DFT results

Q: What does RPBE on rescaled r2SCAN geometries give for the W-N pair (W on Cu's site and interstitial N) in Cu (space group Fm-3m) (108-site supercell) (remark: not checked against measurements)?
A: The binding energy (most stable structure identified, positive for attraction and negative for repulsion) is 1.413 eV.